DFT results

Crystal & Space group & Theory & Result & measured \\
\hline
double perovskite Ba$_{2}$NbO$_{6}$Y & - & DFT-PBE & lowest optical phonon at the zone centre (negative if imaginary) -87.73 cm⁻¹; mean electronic relative permittivity 4.800; long-wavelength refractive index (mean over directions) 2.191; birefringence (extraordinary less ordinary index) 0.000 & - \\
CMnV & #119 & PET-OMat-S (machine-learned potential) & lowest optical phonon at the zone centre (negative if imaginary) 126.4 cm⁻¹ & - \\
GeO$_{8}$SiSn$_{2}$ & #12 & DFT-PBEsol & volume 10.4 Å³/atom & - \\
Nb2O5 & Cmmm & DFT-HSE06 & calculated band gap 2.75 eV & Nb2O5 (phase not stated): band gap = 3.4 eV (approximate) \\